DFT results

Within r2SCAN, Cd$_2$GeS$_4$ (space group I$\bar{4}$2m, No. 121) is found to have a largest principal value of the r2SCAN BTE lattice thermal conductivity tensor at 300 K of 5.46 W/mK.
K2Ce2Se5 (space group Cmce) was studied in r²SCAN+rVV10, where its rigidity modulus equals 19 GPa and its modulus of elasticity equals 49 GPa.
IrCu3 (space group Pnma) was studied in r²SCAN, from the Fermi surface, where its direction-averaged plasma frequency equals 3.48 eV.
Mg$_{14}$ZnVO$_{16}$ (space group P4/mmm, No. 123) was studied in r²SCAN+U, where its thermal-conductivity-weighted median phonon mean free path Λ$_{50}$ at 300 K (Boltzmann transport, r2SCAN with Hubbard U) equals 214.8 nm, its four-phonon scattering fraction for heat-carrying modes at 300 K from the Boltzmann transport equation with r2SCAN+U equals 4.7 % and its enhancement of lattice thermal conductivity by isotopic purification at 300 K (r2SCAN+U) equals 4.5 %.
yttrium calcium oxyborate (Ca$_4$YO(BO$_3$)$_3$) (space group Cm, No. 8) was studied in a fit to the RPA's screening (on r²SCAN's bands), where its range-separation parameter of the model dielectric function equals 1.43 Å⁻¹.
SrGaP (space group Pnma) was studied in r2SCAN, where its enthalpy of formation equals -0.95 eV per atom.
Y$_2$RhSi$_2$ (space group C2/m, No. 12) (gap: HSE06) was studied in Meep, on r²SCAN, where its mask's best-focus shift between two pitches equals 6.3 nm and its image contrast of the mask's dense lines equals 96.0 %.
Within r2SCAN, a LaAg$_4$Si$_2$(010) slab (space group Cmmm, No. 65) is found to have a surface energy per unit area of 1.10 J m⁻².